Formula	Case	Theory	Remark	Adiabatic electron affinity [eV]
gaseous AsI2	name: arsenic diiodide	B2GP-PLYP-D3(BJ)//ωB97X-D3(BJ)	not checked against measurements; a ground state's spin is unsure	2.01